DFT results

orthorhombic Ta₆W₅Nb (Immm, no. 71) (biaxially strained by -0.5% in the (001) plane) was studied in HSE, where its near-Fermi-level density of states (DOS, window half-width ≈ 0.4 eV) equals 0.726 states/eV per atom, its strain energy per atom equals 0.857 meV per atom and its direction-averaged in-plane stress σip (positive for tension) equals -1.759 GPa.

orthorhombic Fe₅Ni₄Si₃ (Imm2, no. 44) (Imm2-ordered, unlike-pair fraction 83%) was studied in r²SCAN, where its near-Fermi-level density of states (DOS, window half-width ≈ 0.4 eV) equals 0.738 states/eV per atom, its spin polarisation of the electronic states near the Fermi level equals -44.76 % and its maximum local spin moment equals 2.161 Bohr magnetons.

ScGeTe4 (Cmc21) (at 3 GPa) was studied in r2SCAN+rVV10, where its near-Fermi-level density of states (DOS, window half-width ≈ 0.4 eV) equals 0.371 states/eV per atom.

cubic NbB₁₂ (Fm3̄m, no. 225) was studied in LAK, where its near-Fermi-level density of states (DOS, window half-width ≈ 0.4 eV) equals 0.141 states/eV per atom.

Within r²SCAN, orthorhombic Ba₇Y₃C₂ (Cmmm, no. 65) is found to have a near-Fermi-level density of states (DOS, window half-width ≈ 0.4 eV) of 1.400 states/eV per atom.

Within HSE12+SOC, TiCu3Al2 (P63/mmc) is found to have a near-Fermi-level density of states (DOS, window half-width ≈ 0.4 eV) of 0.332 states/eV per atom.

Within TASK, tetragonal MnFe₂Zn (P4/mmm, no. 123) is found to have a near-Fermi-level density of states (DOS, window half-width ≈ 0.4 eV) of 0.763 states/eV per atom, a spin polarisation of the electronic states near the Fermi level of -52.04 % and a maximum local spin moment of 3.898 Bohr magnetons.

monoclinic V₉Nb₂ (C2/m, no. 12) (pressure: 3 GPa) was studied in GGA-PBEsol, where its near-Fermi-level density of states (DOS, window half-width ≈ 0.4 eV) equals 1.539 states/eV per atom.

Within GGA-PBEsol, Ru12Al2In (I4/m) (remark: doubtful: the average over energy may be far from the value at the Fermi level itself, and can even change the other way) is found to have a near-Fermi-level density of states (DOS, window half-width ≈ 0.4 eV) of 1.150 states/eV per atom.

Within MS1, monoclinic Ni₇Zn₃ (C2/m, no. 12) (FM ordering) is found to have a near-Fermi-level density of states (DOS, window half-width ≈ 0.4 eV) of 0.640 states/eV per atom, a spin polarisation of the electronic states near the Fermi level of -41.34 % and a maximum local spin moment of 0.618 Bohr magnetons.

Within GGA-PBEsol, Sc3TiPd12 (P-3m1) is found to have a near-Fermi-level density of states (DOS, window half-width ≈ 0.4 eV) of 0.786 states/eV per atom.

Within LDA, Pt2Al (Pnma) is found to have a near-Fermi-level density of states (DOS, window half-width ≈ 0.4 eV) of 0.369 states/eV per atom.